Calculated properties

According to r2SCAN+rVV10, Ta$_3$Se$_2$S$_4$ [C2/m, #12] has a modulus of rigidity of 31 GPa and a modulus of elasticity of 77 GPa.

According to DFT (r2SCAN), SrLa$_2$Cu$_6$ [P6/mmm, #191] has a modulus of rigidity of 16 GPa and a modulus of elasticity of 45 GPa.

According to DFT (r2SCAN), Rh$_4$GeAs$_3$ [Pm, #6] has a modulus of rigidity of 74 GPa and a modulus of elasticity of 194 GPa.

At the DFT (r2SCAN) level, hexagonal iron germanide [P6/mmm, #191] shows a modulus of rigidity of 66 GPa and a modulus of elasticity of 165 GPa.